Computed values

polar orthorhombic ZrO₂ (space group 29) with a cation-site Ti fraction of 6.25%, biaxially strained (+1%) (001) film, single Zr₃₀Ti₂O₆₄ SQS, coherent polarization reversal by exchange of the polar and nonpolar spacer layers
functional: r²SCAN
remark: not checked against measurements
energy barrier to polarisation reversal, ΔEb: 10.0 meV per formula unit
ΔE between final and initial polarization states, E_final − E_initial, with dopants kept on their original sites: 0.0 meV per formula unit
spontaneous polarisation along c, taken as half the switched charge: 43.2 μC/cm²

vapor-phase ligand metathesis of Ga(CH₃)₃ with SiH₂Cl₂ giving Ga(CH₃)₂Cl and SiH₂ClCH₃
functional: ωB97X-D3(BJ)
R_Ga–C (reacting bond in reactant 1): 1.97 angstrom
MBO(Ga–C) for the reacting bond in the first reactant: 1.03
Ga Hirshfeld charge (first reactant): 0.52 e
bond distance d(Si–Cl) (reactant 2, reacting bond): 2.04 angstrom
Mayer bond order of the reacting Si-Cl bond in the second reactant: 1.18
Hirshfeld charge at the Si center of the second reactant: 0.35 e

Hf(OEt)4 adsorbed on bare Co(0001), not dissociated, surface concentration 0.68E14 cm-2
functional: r2SCAN+rVV10
shortest bond from adsorbate Hf to surface Co: 2.69 angstrom
shortest bond from adsorbate O to surface Co: 2.08 angstrom
largest Hf-O bond length change, adsorbed minus free molecule: 0.204 angstrom
largest C-O bond length change, adsorbed minus free molecule: 0.054 angstrom
largest C-C bond length change upon adsorption: -0.010 angstrom

(101̄4) NiCl₂, reaction Ni* + CNCH3(g) → Ni(CNCH3)* at a top Ni atom (originally bonded to 5 Cl), 1.44 nm² slab cell
functional: r2SCAN+rVV10
remark: not checked against measurements
reaction energy ΔE for taking up the ligand: -1.20 eV